Q: What does PBEsol give for AlVO4 in Cmcm?
A: The m_h* (harmonic average over directions) is 1.876 mₑ, the modulus of rigidity (Hill average) is 70.25 GPa, the aggregate Young's modulus Y (VRH) is 174.7 GPa, the maximum phonon frequency at Γ (simulation cell) is 973.3 cm^-1, the ν_H is 0.243 and the v_L (polycrystal) is 7.545 km/s.

Task: estimate the r2SCAN+SOC result for SrScAu2Ga2 in P-3m1.
Answer: density of states within about 0.2 eV of the Fermi energy 0.425 states/eV per atom

Task: estimate the mBEEF result for Mg4ClF7 in Pm.
Answer: formation enthalpy -3.5 eV per atom

Q: What does MS-PBEl give for HfV2MoO6 in R3, rhombohedral?
A: The magnetization M is 0.2 μB per atom.